compound	symmetry	experiment	theory	calculated band gap [eV]
Cl2NbP2W	P-6m2, No. 187	-	PBE+D3(BJ)	0.00
NbBr5	I4/m	NbBr5 (phase not stated): band gap 2.0 eV	HSE	1.89